[r²SCAN on HSE06 geometries] baddeleyite (ZrO₂), (N_{O}–Sc_{Zr}) defect complex, charge +1, spin 1/2, on the O site with 3 Zr at a mean 2.09 Å, about C1 symmetry, nucleus: Zr with 6 O at 2.06 to 2.27 Å and 1 N at 2.25 Å, 2.25 Å from the atom with the most spin (remark: the isotropic part lacks core polarization; in a test radical the isotropic part was over 25% off the all-electron value): axial ⁹¹Zr hyperfine coupling b (A∥ = a + 2b) = 0.81 MHz